crystal & space group & functional & calculated smallest valence-to-conduction band separation at the same k-point [eV] & quasiparticle renormalization factor Z at the VBM & quasiparticle residue at the bottom of the conduction band & calculated fundamental gap including spin–orbit effects [eV] & calculated minimum direct band gap with spin-orbit coupling [eV] \\
\hline
orthorhombic Ni$_3$Cs$_2$Se$_4$ & No. 69 & GW (G0W0 from r2SCAN) & 1.57 & 0.68 & 0.70 & 1.41 & 1.56 \\